First-principles data

Task: estimate the r²SCAN result for a neutral K-on-Cs antisite in CsK2RhO2 (I4/mmm) (30-atom cell).
Answer: net spin magnetisation per cell 10 Bohr magnetons and maximum atom-resolved spin moment 1.185 Bohr magnetons

Task: estimate the SevenNet-0 (machine-learned potential) result for neutral antisite Mg on the La sublattice in Ag₄LaMg₂Ca (R3̄m) (32-atom cell, chemical potentials of the pure elements).
Answer: E_form 1.04 eV

Q: What does AM05 give for GaAl3P2Sb2 (Cm)?
A: The CBM effective mass is 0.21 mₑ.

Task: estimate the r2SCAN+D4 result for P substituting for S in CuAlSSe (I212121) (1 in 8).
Answer: net spin magnetisation per cell 1 Bohr magnetons and maximum atom-resolved spin moment 0.173 Bohr magnetons